DFT results

Q: What does r²SCAN give for Ta5Ge3 (I4/mcm)?
A: The 5d-projected local density of states at the Fermi level per eV per tantalum atom is 0.55, the 4s-projected local density of states at the Fermi level per eV per germanium atom is 0.011 and the 4p-projected local density of states at the Fermi level per eV per germanium atom is 0.084.

Task: estimate the HSE result for Ca₂VF₈ (C2/m).
Answer: calculated direct band gap 3.69 eV

Q: What does r²SCAN give for Pd₃Ag₂Al (Cmmm)?
A: The resistivity–mean free path product along the worst axis is 19.7 ×10⁻¹⁶ Ω m².

Task: estimate the r²SCAN+U shifted to the HSE06 gap result for SrGaUO5 (C2/c).
Answer: long-wavelength refractive index 1.88, high-frequency dielectric constant ε∞ 3.55, n at 589 nm 1.92, long-wavelength refractive-index anisotropy 0.027, birefringence at 589 nm 0.029 and Abbe number (νd) 37